Simulation summary

When an In atom (bonded to 6 O at 2.08 to 2.37 Å) in amorphous InGaZnO4 (cooled at 270 K/ps) (defect-free, quenched sample 5) is calculated with LAK on r2SCAN geometries (remark: such values missed their lab check, which had only other elements; a learned potential made the glass; the sign means little, as η is near 1), the QCC C_Q for In-115 is -126 MHz.
We ran LAK on r2SCAN geometries on an In atom (bonded to 5 O at 2.04 to 2.28 Å) in amorphous 2:2:1 indium-gallium-zinc oxide (pristine, quenched model 4) (remark: such values missed their lab check, which had only other elements; a learned potential made the glass) and found that its QCC C_Q for In-115 is -215 MHz.